Formula & System & Theory & Remark & Result \\
\hline
a free-standing (001) film of 8 cation layers cut from antipolar orthorhombic (Pbca) HfO2 & indexed on a 10.0 × 5.2 × 5.0 Å cell, bare & r2SCAN+rVV10 & the same calculation in HSE06 missed its lab check; the k-mesh can miss a band edge & ionisation energy (from the bulk band edge, mean of both faces) 7.88 eV \\
freestanding (101)-oriented ZrO$_{2}$ thin film 8 cation layers thick, cut from the ferroelectric orthorhombic Pca2_1 phase & polar axis along c, 3 H$_{2}$O adsorbed on each surface and 1 H⁺ transferred from the positive to the negative surface per 37 Å² cell & one-shot HSE06 on r2SCAN+rVV10 orbitals and geometries & this method missed its lab check; sensitive to the arrangement of H; the k-mesh can miss a band edge & ionisation energy (from the bulk band edge, polarization's positive face) 6.21 eV; ionisation energy (from the bulk band edge, polarization's negative face) 6.46 eV \\